[r2SCAN ΔSCF] amorphous phase of In-Ga-Zn-O with 1:3:2 cation stoichiometry, O atom (neighbours Ga at 1.85 Å (which has 4 O), Ga at 1.86 Å (4 O), In at 2.30 Å (6 O); 2.38 Å from the defect) at an O vacancy (charge 0; the missing O was bonded to 1 In and 3 Ga; nearest metals Ga at 1.4 Å, Ga at 1.5 Å, Ga at 2.4 Å, In at 2.4 Å and Ga at 3.2 Å) (remark: not checked against measurements; a learned potential made the glass): ΔEB(O 1s) with respect to the pristine-film O average = 0.63 eV
[r2SCAN ΔSCF on r2SCAN+rVV10 geometries] HfO₂ (amorphous, 6.7 surface OH per nm²), O atom (in C5HF6O2; bonded to C; accepting an H bond from O) of reacted hexafluoroacetylacetone (enol) (split into C5HF6O2 (on Hf) and H (on O)), adsorbed at a surface density of 0.84 × 10¹⁴ per cm² (remark: not checked against measurements; one small patch, and a learned potential made the glass; other products may be lower): core-level O 1s binding-energy shift (relative to O bonded to C in gaseous Hhfac) = -2.51 eV, initial-state part of the O 1s shift (relative to O bonded to C in gaseous Hhfac) = -1.16 eV, final-state (screening) part of the O 1s shift (relative to O bonded to C in gaseous Hhfac) = -1.35 eV
[r2SCAN ΔSCF] quartz (SiO₂) (space group P3₂21), germanium–aluminum complex (Ge_Si–Al_Si), charge -1, atom: O with 1 Ge at 1.70 Å and 1 Al at 1.74 Å, 1.7 Å from the defect (remark: such values missed their lab check): O 1s core-level shift relative to the perfect crystal = -2.32 eV, initial-state O 1s binding-energy shift with respect to the pristine crystal = -1.77 eV, screening contribution to the O 1s binding-energy shift with respect to the pristine crystal = -0.55 eV
[r2SCAN ΔSCF] (010)-oriented monoclinic HfO₂ between two (001)-oriented TiN electrodes with O added at an areal density of 3.7 nm⁻², O atom (bonded to 1 Ti at 2.08 Å and 3 Hf at 2.19 to 2.25 Å; 2.8 Å from the defect's centre; 2.1 Å into the monoclinic HfO2(010) from the electrode's outer plane) at an O vacancy (2.0 Å into the monoclinic HfO2(010) from the electrode's outer plane) in a stack (remark: atoms' shifts narrowly missed their lab check; one small model of the interface; includes a wider rearrangement of the stack; atoms move off their sites; the defect has rebonded away from its first site): O 1s BE shift vs. the same atom without the defect = 0.34 eV
[r2SCAN ΔSCF] amorphous InGaZnO4 of low density (5.24 g/cm³), O atom (of those within 4 Å) whose 1s level changes most at an O vacancy (charge +2) (remark: not checked against measurements; a learned potential made the glass; without the cell's charged background, about 0.2 eV higher per unit of positive charge; some sites aren't minima in HSE06; most sites include a lasting rearrangement of the glass): site-averaged O 1s CLS (32 sites, site BE minus mean O BE in the defect-free film) = 0.36 eV, O 1s binding energy minus its mean over O atoms in the defect-free film, lowest of 32 sites = -1.04 eV, XPS binding-energy shift of O 1s from the oxygen average in the defect-free film (highest value among 32 sites) = 1.34 eV, O 1s core-level shift (CLS) from the mean O 1s binding energy of the defect-free film, averaged over the 3 sites with 1 Ga and 2 Zn nearest neighbours = 0.41 eV, site-averaged O 1s CLS in 2 In + 1 Ga + 1 Zn coordination (3 sites, site BE minus mean O BE in the defect-free film) = 0.41 eV, O 1s core-level shift (CLS) from the mean O 1s binding energy of the defect-free film, averaged over the 3 sites with 2 In and 1 Zn nearest neighbours = -0.36 eV
[RPBE ΔSCF on r2SCAN+rVV10 geometries] bare Mo(110), O atom (bonded to H and C, and to Mo of the surface; donating an H bond to O) of intact adsorbed acetylacetone (enol), coverage 0.89 per nm² (remark: not checked against measurements): core-level O 1s binding-energy shift (relative to O bonded to H and C in gaseous Hacac, after adding the adsorbate-free surface's work function) = -1.40 eV
[PBEsol ΔSCF on r2SCAN+rVV10 geometries] hydroxylated α-Al₂O₃(0001) termination with 15.3 μ-OH/nm², O atom (in CH3O3S, which has no bond to the surface; bonded to S; accepting 2 H bonds from O) of reacted MeSO3H (split into CH3O3S (with no bond to the surface) and H (on O)), adsorbed at a surface density of 0.73 × 10¹⁴ per cm² (remark: not checked against measurements; other products may be lower): O 1s BE shift (ref. S-bonded O in MeSO3H gas) = -2.28 eV
[HSE06 ΔSCF on r2SCAN geometries] zircon-type HfSiO₄, aluminum substitutional on silicon, charge -1, atom: O with 1 Al at 1.72 Å and 2 Hf at 2.03 to 2.18 Å, 1.7 Å from the defect (remark: such values missed their lab check): O 1s core-level shift relative to the perfect crystal = -1.25 eV
[RPBE ΔSCF on r2SCAN+rVV10 geometries] clean (0001) surface of cobalt, O atom (in MoO2; bonded to Mo) of the adsorbed product of the step MoO2Cl* → MoO2* + Cl* (earlier: MoO2Cl2 dissociates at its bond to Cl), adsorbed at a surface density of 1.19 × 10¹⁴ per cm² (remark: not checked against measurements; the product may have lower forms): O 1s BE shift (after adding the work function of the surface without adsorbates, reference: O attached to Mo in MoO₂Cl₂ vapor) = -4.04 eV
[r2SCAN ΔSCF on HSE06 geometries] amorphous Al2O3 on amorphous SiO2, O atom (bonded to 4 Al at 1.80 to 2.13 Å; 2.4 Å into the amorphous Al2O3 from the interface) in a stack (remark: atoms' shifts narrowly missed their lab check; one small model of the interface): O 1s BE shift (reference: mean peak position inside the amorphous Al₂O₃ film) = -0.01 eV
[r2SCAN ΔSCF on HSE06 geometries] (001) silicon with ZrO₂ over an interlayer of SiO₂, O atom (bonded to 4 Zr at 2.04 to 2.79 Å; 0.6 Å into the amorphous ZrO2 from the SiO2/ZrO2 interface nearest the channel's upper face) in a stack (remark: atoms' shifts narrowly missed their lab check; one small model of the interface; a final state kept from drawing electrons into an empty level; includes this model's interface dipole): O 1s BE shift (vs. mean line inside the a-SiO₂ on top of the channel) = -1.09 eV
[LAK ΔSCF on r2SCAN geometries] non-crystalline In₂O₃, O atom (neighbours In at 2.09 Å (which has 6 O), In at 2.15 Å (5 O), In at 2.17 Å (5 O), In at 2.22 Å (6 O)), undefected host, quenched structure no. 4 (remark: not checked against measurements; a learned potential made the glass): ΔEB(O 1s) with respect to the pristine-film O average = 0.06 eV
[r2SCAN ΔSCF on r2SCAN+rVV10 geometries] Ru(0001) slab with an ordered (2×2) overlayer of O adatoms in threefold hcp positions (¼ monolayer), O atom (bonded to H and S; donating an H bond to O) of intact adsorbed MeSO3H, adsorbed at a surface density of 0.99 × 10¹⁴ per cm² (remark: not checked against measurements; at best metastable, as a reacted form is lower): core-level O 1s binding-energy shift (relative to O bonded to H and S in gaseous MeSO3H, after adding the adsorbate-free surface's work function) = -2.01 eV, initial-state part of the O 1s shift (relative to O bonded to H and S in gaseous MeSO3H, after adding the adsorbate-free surface's work function) = 0.18 eV, final-state (screening) part of the O 1s shift (relative to O bonded to H and S in gaseous MeSO3H, after adding the adsorbate-free surface's work function) = -2.19 eV
[HSE06 ΔSCF on r2SCAN geometries] amorphous Ga-Zn-O with Ga:Zn = 1:5, O atom (of a hydroxyl; neighbours Zn at 1.94 Å (which has 4 O), Zn at 2.08 Å (4 O), Zn at 2.12 Å (4 O); H at 0.967 Å; 0.97 Å from the defect) at interstitial H (charge +1; as a hydroxyl; nearest metals Zn at 2.4 Å, Zn at 2.6 Å, Zn at 2.6 Å, Zn at 2.6 Å and Zn at 2.7 Å) (remark: a learned potential made the glass; without the cell's charged background, about 0.2 eV higher per unit of positive charge): ΔEB(O 1s) with respect to the pristine-film O average = 1.90 eV
[HSE06 ΔSCF on r2SCAN geometries] amorphous In-Ga-O with In:Ga = 2:1, O atom (neighbours Ga at 1.86 Å (which has 4 O), Ga at 1.90 Å (5 O), In at 2.28 Å (6 O), In at 2.45 Å (6 O)), undefected host, quenched structure no. 2 (remark: not checked against measurements; a learned potential made the glass): ΔEB(O 1s) with respect to the pristine-film O average = 0.43 eV
[HSE06 ΔSCF on r2SCAN geometries] zinc-blende SiGe (space group F-43m), B on Ge's site next to interstitial O, an ordered alloy, charge -1, atom: O with 1 B at 1.41 Å and 1 Si at 1.59 Å, part of the defect (remark: such values missed their lab check; one k-point can split like atoms by about 0.3 eV): ΔEB(O 1s) relative to O_i (q = 0) = 0.17 eV
[r2SCAN ΔSCF on r2SCAN+rVV10 geometries] bare Pnma-NiSi(010) (shortest cell edge along b), O atom (bonded to C and Si, and to Si of the surface) of intact adsorbed SiMe3(OMe), adsorbed at a surface density of 0.89 × 10¹⁴ per cm² (remark: not checked against measurements; the thin slab distorts; the surface is metastable, as it has a lower form): core-level O 1s binding-energy shift (relative to O bonded to C and Si in gaseous SiMe3(OMe), after adding the adsorbate-free surface's work function) = 1.00 eV, initial-state part of the O 1s shift (relative to O bonded to C and Si in gaseous SiMe3(OMe), after adding the adsorbate-free surface's work function) = 3.63 eV, final-state (screening) part of the O 1s shift (relative to O bonded to C and Si in gaseous SiMe3(OMe), after adding the adsorbate-free surface's work function) = -2.63 eV
[HSE06 ΔSCF on r2SCAN geometries] monoclinic Ga₂O₃, gallium–sulfur complex (Gaᵢ–S_O), charge +1, on the Ga site with 6 O at 1.94 to 2.08 Å and the O site with 3 Ga at 1.84 to 1.94 Å, atom: O with 4 Ga at 1.90 to 2.13 Å, 2.1 Å from the defect (remark: such values missed their lab check): oxygen 1s core-electron binding energy minus its value at the same site in the defect-free lattice = 0.92 eV, O 1s core-level binding energy shift relative to the average over O sites in the perfect crystal = 1.05 eV
[r2SCAN ΔSCF on r2SCAN+rVV10 geometries] clean (110) surface of tungsten, O atom (in C8H10O2Ru; bonded to C, and to 2 W of the surface) of reacted tricarbonyl(2,3-dimethylbutadiene)ruthenium (split into C8H10O2Ru (on W) and CO (on W)), adsorbed at a surface density of 0.88 × 10¹⁴ per cm² (remark: not checked against measurements; other products may be lower): O 1s XPS chemical shift with respect to O bound to C in gas-phase Ru(DMBD)(CO)₃, aligned to the vacuum level by adding the adsorbate-free surface's work function = -3.02 eV, initial-state part of the O 1s shift (relative to O bonded to C in gaseous Ru(dmbd)(CO)3, after adding the adsorbate-free surface's work function) = 0.08 eV, final-state (screening) part of the O 1s shift (relative to O bonded to C in gaseous Ru(dmbd)(CO)3, after adding the adsorbate-free surface's work function) = -3.10 eV
[HSE06 ΔSCF on r2SCAN geometries] amorphous phase of In-Ga-Zn-O with 4:2:3 cation stoichiometry, O atom (neighbours In at 2.19 Å (which has 5 O), In at 2.20 Å (5 O), In at 2.27 Å (5 O), In at 2.35 Å (5 O); 2.73 Å from the defect) at an O vacancy holding one H (charge +1; as H on metal; the missing O was bonded to 1 In, 1 Ga and 1 Zn; nearest metals Ga at 2.0 Å, Zn at 2.0 Å, In at 2.2 Å, In at 3.2 Å and In at 3.3 Å) (remark: not checked against measurements; a learned potential made the glass; includes a lasting rearrangement of the glass; without the cell's charged background, about 0.2 eV higher per unit of positive charge): ΔEB(O 1s) with respect to the pristine-film O average = 0.32 eV
[r2SCAN ΔSCF] amorphous In-Zn oxide (In:Zn = 1:3), O atom (of a hydroxyl; neighbours Zn at 1.98 Å (which has 4 O), Zn at 2.09 Å (4 O), Zn at 2.13 Å (5 O); H at 1.026 Å; 1.03 Å from the defect) at interstitial H (charge +1; as a hydroxyl; nearest metals Zn at 2.3 Å, Zn at 2.3 Å, Zn at 2.5 Å, Zn at 2.5 Å and In at 2.6 Å) (remark: a learned potential made the glass; without the cell's charged background, about 0.2 eV higher per unit of positive charge): ΔEB(O 1s) with respect to the pristine-film O average = 1.00 eV
[r2SCAN ΔSCF] amorphous Ga-Zn-O with Ga:Zn = 1:1, O atom (neighbours Ga at 1.91 Å (which has 4 O), Ga at 1.91 Å (4 O), Zn at 2.01 Å (3 O), Zn at 2.14 Å (4 O); 2.68 Å from the defect) at an O vacancy holding one H (charge +1; as H on metal; the missing O was bonded to 1 Ga and 3 Zn; nearest metals Zn at 1.7 Å, Zn at 1.8 Å, Zn at 2.6 Å, Ga at 3.2 Å and Ga at 3.2 Å) (remark: not checked against measurements; a learned potential made the glass; includes a lasting rearrangement of the glass; without the cell's charged background, about 0.2 eV higher per unit of positive charge): ΔEB(O 1s) with respect to the pristine-film O average = 0.80 eV
[r2SCAN ΔSCF on HSE06 geometries] non-crystalline Al₂O₃ layer over a non-crystalline InGaZn₄O₇ underlayer, O atom (bonded to 2 Al at 1.84 to 1.94 Å and 2 Zn at 2.04 to 2.09 Å; 3.1 Å from the defect's centre; 0.1 Å into the amorphous Al2O3 from the interface) at C on O's site with added H (charge 0; spin moment 1 μB; 1.4 Å into the amorphous InGaZn4O7 from the interface) in a stack (remark: atoms' shifts narrowly missed their lab check; one small model of the interface; the mean of any spin-split line; includes a wider rearrangement of the stack; a lower structure may be missing): O 1s BE shift vs. the same atom without the defect = -0.08 eV
[r2SCAN ΔSCF] orthorhombic Hf0.5Zr0.5O2 between TiN(111) electrodes with 5.6 more O per nm², O atom (bonded to 2 Hf at 2.11 to 2.27 Å and 2 Zr at 2.19 to 2.23 Å; 2.6 Å from the defect's centre; 4.1 Å into the orthorhombic Hf0.5Zr0.5O2 from the electrode's outer plane that the polarization points away from) at interstitial H (2.2 Å into the orthorhombic Hf0.5Zr0.5O2 from the electrode's outer plane that the polarization points away from) in a stack (remark: atoms' shifts narrowly missed their lab check; one small model of the interface; the oxide has a head-to-head domain wall; the shift's zero is unsure by a few tenths of an eV): core-level O 1s binding-energy shift (relative to the mean line 3 to 5.5 Å from the metal in the orthorhombic Hf0.5Zr0.5O2 without the defect) = -0.24 eV